Simulation summary

At the HSE level, orthorhombic Cs4Li2Na2Se3Te (Fmm2) (at 1.5 GPa) shows a minimum optical phonon frequency ω_min at the Γ point (imaginary modes negative) of 45.08 1/cm.
At the GFN1-xTB (tight binding) level, orthorhombic Al4As2InP3 (Imm2) (-1.2% biaxial strain in the (001) plane) shows a minimum optical phonon frequency ω_min at the Γ point (imaginary modes negative) of 52.31 1/cm.
At the GGA-PBEsol level, tetragonal CoNiPd10 (I4/mmm) shows a minimum optical phonon frequency ω_min at the Γ point (imaginary modes negative) of 77.25 1/cm.
At the r2SCAN+D3(BJ) level, YBr2Cl (P1) shows a minimum optical phonon frequency ω_min at the Γ point (imaginary modes negative) of 44.39 1/cm.
At the GGA-PBEsol level, Cs2PbCl2At2 (I4/mmm) (at 6 GPa) shows a minimum optical phonon frequency ω_min at the Γ point (imaginary modes negative) of -27.43 1/cm.
At the GGA-PBEsol level, B3 OZn (+2.4% uniaxial strain along [001], other dimensions held) shows a minimum optical phonon frequency ω_min at the Γ point (imaginary modes negative) of 361.2 1/cm.
According to r2SCAN+D3(BJ), monoclinic B2Br5Cl (Pm) (at 8 GPa) has a minimum optical phonon frequency ω_min at the Γ point (imaginary modes negative) of 67.19 1/cm.
According to HSE, Heusler TiFe2Sn (Fm-3m) (+1.8% shear strain between [001] and [110]) has a minimum optical phonon frequency ω_min at the Γ point (imaginary modes negative) of 237.8 1/cm.
According to MACE-MPA-0 (machine-learned potential), hexagonal Ga2GeRb2Si (P-6m2) has a minimum optical phonon frequency ω_min at the Γ point (imaginary modes negative) of 46.59 1/cm.
According to HISS, LaCuAl3 (I4mm) has a minimum optical phonon frequency ω_min at the Γ point (imaginary modes negative) of 114.3 1/cm.
At the HSE06+D3 level, Sn2SiS2Se4 (P3m1) shows a minimum optical phonon frequency ω_min at the Γ point (imaginary modes negative) of 10.99 1/cm.
At the r²SCAN level, monoclinic AuCuRb2Se2 (C2/m) (+2% uniaxial strain along [100], other dimensions held) shows a minimum optical phonon frequency ω_min at the Γ point (imaginary modes negative) of 28.08 1/cm, a ⟨ε_∞⟩ of 4.373 and a direction-averaged n(0) of 2.091.